DFT results

## α-cristobalite SiO2(101) with 4.9 single silanols per nm², band of the bend of OH bonded to Hf and Si (mixed with the bend of OH bonded to Si; motion of the slab's own bonds; 2 modes per cell) at the reacting site after the step Hf-O-H* + SiH3(NiPr2) → Hf-O-SiH3* + HNiPr2 (earlier: HfCl4 binds at O-H and loses Cl as HCl, then H2O replaces the grafted group's Cl with OH, releasing HCl (three times)), 1.6 nm² cell
r²SCAN+rVV10 results
remark: such values missed their lab check in r2SCAN+rVV10; the product may have lower forms
harmonic wavenumber of the band's lowest mode: 993 cm-1
harmonic wavenumber of the band's highest mode: 1012 cm-1
harmonic wavenumber (as seen by a field normal to the surface): 996 cm-1
harmonic wavenumber (as seen by a field parallel to the surface): 1006 cm-1

## dissociation of gaseous Rh(NH2)(OAc)2 into Rh(NH2)(OAc) and OAc
ωB97M-V//ωB97X-D3(BJ) results
remark: not checked against measurements
bond dissociation energy at 0 K: 3.14 eV

## freestanding anatase (I41/amd) TiO2 (101) slab with 4 cation layers, 2×1 slab, 2 NH replacing as many O per surface per 39 Å² cell
one-shot HSE06 on r²SCAN+rVV10 orbitals and geometries results
remark: this method missed its lab check; sensitive to the arrangement of H; the k-mesh can miss a band edge
ionisation energy (from the bulk band edge, mean of both faces): 7.14 eV

## an O vacancy with added N near the interface of orthorhombic Hf0.5Zr0.5O2(100) on amorphous SiO2, 0.3 Å into the orthorhombic Hf0.5Zr0.5O2 from interface 1
r2SCAN results
remark: one site in one model; shallow levels aren't counted; includes a wider rearrangement of the stack
stable charge with the Fermi level at the VBM of orthorhombic Hf0.5Zr0.5O2: 3 e
stable charge with the Fermi level at the CBM of orthorhombic Hf0.5Zr0.5O2: -1 e

## bare Ru(0001) slab, reaction HfI4 → HfI3* + I* at a full inhibitor layer of trimethoxy(propyl)silane (bound by Si(nPr)(OMe)3 → SiC6H15O3* + ½ H2; 1.9 per nm²), in-plane cell area 1.57 nm²
optB88-vdW//r²SCAN+rVV10 results
remark: not checked against measurements; the inhibitors move aside, over an unknown barrier; the top may be a constrained point on the way into the layer
transition-state energy (relative to the separated reactants): -0.68 eV
shift of the transition-state energy by the inhibitor (inhibited less uninhibited surface, each at its best site): 3.96 eV

## gas-phase reaction V(NtBu)(OMe)3 → V(NtBu)(OMe)2 + OMe
r²SCAN-D4//PBE0-D3(BJ) results
remark: not checked against measurements
bond dissociation enthalpy at 298 K: 359.0 kJ/mol

## NiAl (110), bare, reaction [C6H6N]* + MoCl5 → Cl* + [C6H6N]MoCl4 at a full inhibitor layer of aniline (bound by aniline → C6H6N* + ½ H2; 4.3 per nm²), in-plane cell area 0.92 nm²
r²SCAN+rVV10 results
remark: not checked against measurements; other bonds change too
reaction energy (from the separated reactants to the adsorbed products): -1.81 eV
reaction energy (from the separated reactants to the separated products): -0.44 eV

## Si–N bond cleavage in Si(CH3)3-NHSiH3 (a cluster model of SiCN) by HF together with H3O⁺ in aqueous solution, microsolvated by 3 additional H2O, c(preassociated etchant) = 1 mol/L, direct path without an adduct
LC-ωPBE-D3(BJ)/SMD//B3LYP-D4 results
remark: this method missed its lab check; the change with temperature is unreliable; ωB97M-V's Si-N barriers are far below those from measured etch rates
log10 of the Eyring rate per bond in s⁻¹ (80 °C, 1 mol/L of preassociated etchant): 8.2

## a-Si3N4 with an areal density of 4.3 per nm² for NH2 and 4.3 per nm² for NH, tetrakis(ethylmethylamido)hafnium adsorbed on a full inhibitor layer of butanal (bound by butanal → C4H8O*; 0.9 per nm²), in-plane cell area 1.16 nm²
r²SCAN+rVV10 results
remark: not checked against measurements; crowded by its periodic images; one patch of a glass that a learned potential made; the slab has a lower form
molecular adsorption energy (negative if bound): -1.30 eV

## amorphous In-Ga-Zn oxide (In:Ga:Zn = 4:1:1), O atom (neighbours Zn at 2.04 Å (which has 4 O), In at 2.09 Å (5 O), Ga at 2.11 Å (5 O), In at 2.16 Å (6 O); 2.79 Å from the defect) at interstitial H (charge -1; as H on metal; nearest metals In at 1.9 Å, In at 2.1 Å, In at 2.9 Å, In at 3.0 Å and Zn at 3.4 Å)
r²SCAN ΔSCF results
remark: not checked against measurements; a learned potential made the glass; usually not the lowest form at this charge; without the cell's charged background, about 0.2 eV higher per unit of positive charge
core-level O 1s binding-energy shift (relative to its element's mean in the defect-free film): -0.23 eV

## silicon carbide (SiC) in F-43m, γ-line for a rigid shift of 1/2[1-10] on the (111) plane, shuffle set, p = 10×10²⁰ cm⁻³
r2SCAN results
remark: not checked against measurements
unstable stacking fault energy (also relaxed sideways): 3723 mJ/m²
fraction of the slip at the energy's maximum (also relaxed sideways): 0.5

## fluorine substituting for oxygen in amorphous indium zinc oxide with In:Zn = 2:1
HISS results
remark: a learned potential made the glass; not checked against measurements; only 8 of 16 sites gave a value; some sites trap no further electrons; some of its traps are shallow in r2SCAN, and may ionise in a larger cell
standard deviation over sites of the transition level (+1/-1): 0.33 eV

## HCOOH/diamond(100)-(2×1) with one H on every dimer atom, undissociated, 0.99 molecules/nm²
RPBE-D3//r²SCAN+rVV10 results
remark: not checked against measurements
adsorption energy (negative if bound): -0.25 eV

## MoF3 in R-3c
rev-vdW-DF2 results
remark: has imaginary modes; open d shells are described poorly without a U; only collinear orders in a small cell were searched
net magnetic moment per formula unit: 0.00 μB
largest atomic moment: 2.36 μB
measured: ordered moment 3 μB (distorted ReO3 type, for Mo)

## Sn at the Σ17 (530)[001] symmetric tilt grain boundary in bcc Mo, substituting on the most compressed Mo site, one solute atom per 0.87 nm²
r2SCAN results
remark: this method missed its lab check
segregation energy from a substitutional site in bulk Mo (negative if bound): -0.04 eV

## C2H4-covered Ir(111), slab cell with a surface area of 1.03 nm²
RPBE//rev-vdW-DF2 results
remark: at best metastable in rev-vdW-DF2; a forced packing, past saturation
mean adsorption energy per adsorbate (negative if bound) (8.7 per nm²): 1.65 eV

## (-111)-oriented monoclinic HfO2 after surface hydroxylation (2.3 × 10¹⁴ terminal and 2.3 × 10¹⁴ bridging OH groups/cm²), surface Hf atom (bonded to 6 O, and to N of the adsorbate; 1.7 Å below the adsorbate-free surface's top heavy atom; one of 2 alike) beside intact adsorbed Zr(NMe2)4, areal coverage of 0.76 per square nanometer
PBEsol ΔSCF on r²SCAN+rVV10 geometries results
remark: its lab check passed, but had no case like this; at best metastable, as a reacted form is lower; less sure for a transition metal in a compound
core-level Hf 4f7/2 binding-energy shift (relative to the substrate's own line): -0.07 eV

## gas-phase reaction HCl + cyclo[OSiH2OSiH2] → HOSiH2OSiH2Cl, second reactant: a molecular model of a siloxane ring of two Si; surface modeled: silica
transition-state theory with Eckart tunneling on ωB97M-V//ωB97X-D3(BJ) results
remark: not checked against measurements; part of the path wasn't followed, so the barrier may be higher
log10 of the reaction probability per collision (100 °C, high-pressure limit): -8.8
log10 of the reaction probability per collision (200 °C, high-pressure limit): -7.7
log10 of the reaction probability per collision (300 °C, high-pressure limit): -6.9
log10 of the reaction probability per collision (400 °C, high-pressure limit): -6.4

## a free-standing (110) film of 6 cation layers cut from tetragonal (P42/nmc) ZrO2, indexed on a 3.6 × 3.6 × 5.2 Å cell, with 4 H2O taken up on each face per 26 Å² cell
r²SCAN on r²SCAN+rVV10 geometries results
remark: the same calculation in r2SCAN+rVV10 missed its lab check
surface energy (mean of both faces, relative to the crystal and free H2O at 0 K): -1.0 J/m²
energy change from the bare film (per H2O taken up, negative if favorable): -1.204 eV

## Si(100)-(2×1), with one H on each dimer atom, N atom (in C6H18N3Sn; bonded to 2 C and Sn; one of 3 alike) of the adsorbed product of the step Si-H* + Sn(NMe2)4 → Si-Sn(NMe2)3* + HNMe2, coverage 0.85 per nm²
r²SCAN on r²SCAN+rVV10 geometries results
remark: the product may have lower forms
Bader charge of N (ground state): -1.27 e
Bader charge of N (with the core hole, counting its charge): -1.19 e
adsorbate's gain of Bader electrons with the core hole (which overstates the charge transfer): 0.30

## YCp3 adsorbed on bare Cu(111), undissociated, 1.14 molecules/nm²
vdW-DF2 results
remark: the same calculation in r2SCAN+rVV10 missed its lab check
adsorption energy (negative if bound): -0.59 eV

## wurtzite Al0.67Sc0.33N doped with 16.7% Ga on the cation sites, zero pressure, single Al24Sc16Ga8N48 SQS realization, lowest switching path found with all atoms free to move independently, 48 f.u.
HSE06 on r²SCAN+rVV10 geometries results
remark: not checked against measurements
switching barrier: 66.7 meV per formula unit

## fluorite-type cobalt disilicide, Si-site Sn (Sn_Si)
r2SCAN results
remark: not checked against measurements
relaxation volume: 10.2 Å³
slope of the formation energy with tensile biaxial strain in the (001) plane: -101 meV/%
slope of the formation energy with tensile strain under uniaxial stress along [100]: -31 meV/%

## glassy InGaZnO4, Zn atom (bonded to 4 O; 3.55 Å from the defect) at an O vacancy (charge +2; the missing O was bonded to 3 In and 1 Ga; nearest metals In at 2.2 Å, Ga at 2.2 Å, In at 2.4 Å, In at 2.9 Å and Zn at 3.5 Å)
HSE06 on r²SCAN geometries results
remark: such values missed their lab check; a learned potential made the glass
quadrupole coupling C_Q of ⁶⁷Zn: 17.7 MHz